Relaxed structures from a DFT study of the aqueous cleavage of the Si-N bond of Si(OSi(OH)3)(OH)2-NHSiH3 (a cluster model of nitride with silica on it) by water (helped by H3PO4); 3 further explicit waters

They can include metastable forms and fragments. Learned potentials proposed many of the starting structures.

An intermediate (20 H, 1 N, 14 O, 1 P and 3 Si atoms, singlet), relaxed in B3LYP-D4 in a continuum of water:
39
pbc="F F F"
O -1.53 -1.766 -1.645
Si -0.085 -0.998 -1.69
O 0.214 -0.532 -3.225
O 1.128 -2.002 -1.204
O -0.067 0.325 -0.787
Si -0.395 1.525 0.3
O -1.049 2.927 -0.315
O 0.242 1.494 1.86
N 1.385 2.281 -0.205
Si 1.512 3.088 -1.808
O -1.897 0.829 0.872
O 0.328 -2.448 1.442
P -1.195 -2.53 1.799
O -1.974 -3.05 0.643
O -1.363 -3.548 3.006
O -1.655 -1.157 2.364
O 1.894 -0.665 2.228
O -3.598 0.052 -1.142
O 3.105 -0.226 -0.191
H -1.737 -2.303 -0.828
H 0.17 -1.196 -3.929
H 0.985 -2.395 -0.317
H -2.011 3.007 -0.232
H -0.413 1.294 2.546
H 2.056 1.495 -0.156
H 2.92 2.969 -2.254
H 0.622 2.417 -2.77
H 1.158 4.509 -1.625
H -1.772 -0.336 1.699
H -2.555 0.615 0.167
H 0.952 -1.692 1.841
H 1.68 2.935 0.529
H -0.871 -3.326 3.816
H 2.48 -0.561 1.438
H 1.355 0.161 2.212
H -2.959 -0.614 -1.481
H -3.694 0.697 -1.858
H 2.596 -0.903 -0.685
H 4.036 -0.375 -0.417
